Calculated properties

r²SCAN+rVV10 gives Ca₆CTeCl₆ in P4/mmm, tetragonal an enthalpy of formation of -2.01 eV/atom. PET-MAD-S 1.6 (machine-learned potential) predicts that PbBeZn₂Te₄ in P3m1, trigonal has an atomic volume of 30.6 A^3/atom. PBEsol predicts that Pd₃Sn in P6₃/mmc, hexagonal has a density of electronic states g(E) within roughly 0.2 eV on either side of the Fermi level of 0.340 states/eV per atom. HSE06 gives SbIn3O6 in P21/m a theoretical smallest valence-to-conduction band gap at the same k-point of 2.023 eV. GW (G0W0@r²SCAN) gives orthorhombic BaSi₂ in Pnma, orthorhombic a theoretical electronic band gap of 1.43 eV. As measured, BaSi2 (Pnma) has a band gap of 1.3 eV (orthorhombic, BaSi2 type, 300 K, indirect; one of two listed values). PET-MAD-S 1.6 (machine-learned potential) predicts that Cs₂KRhF₆ in Fm3̄m, cubic has an atomic volume of 18.6 A^3/atom. OFR2 gives CsRbPdGe₂ in P6̄m2, hexagonal an enthalpy of formation of -0.07 eV/atom. PET-MAD-S 1.6+D3(BJ) (machine-learned potential) gives C₄H₁₀N₂O₄ in P2₁2₁2₁, orthorhombic (under an applied pressure of 8 GPa) (remark: without LO-TO splitting) an ω_max(Γ) of 3661 cm⁻¹. r2SCAN predicts that Fe₅Zn in Cmmm, orthorhombic has an atomic volume of 11.9 A^3/atom. r2SCAN predicts that MgAg₅P in P4/mmm, tetragonal has a density of electronic states g(E) within roughly 0.2 eV on either side of the Fermi level of 0.310 states/eV per atom. r2SCAN gives BaBi₂HfO₆ in R3, rhombohedral a theoretical electronic band gap of 3.34 eV. PBEsol predicts that BaMg₂ in C2/c, monoclinic has a ⟨d⟩ from the Mg site to its 4 NNs of 3.114 Å. rVV10 predicts that C₂₀H₂₀AsF₆O₄S₁₂ in P1̄, triclinic (under an applied pressure of 4 GPa) has a first-shell H bond distance (max.) of 1.098 Å and a ΔV/V_0 of -13.80 %. MACE-MPA-0 (machine-learned potential) predicts that Mg₃WPd₁₂ in P4/mmm, tetragonal has an atomic volume of 15.7 A^3/atom. PBEsol gives Pu2C3-type Y₂C₃ (+1.6% [001] uniaxial strain) a density of electronic states g(E) within roughly 0.4 eV on either side of the Fermi level of 0.358 states/eV per atom, an elastic strain energy of 2.116 meV/atom and a uniaxial stress σ (positive in tension) of 3.776 GPa. r2SCAN gives AgNSiO in Cmcm, orthorhombic a density of electronic states g(E) within roughly 0.2 eV on either side of the Fermi level of 0.320 states/eV per atom.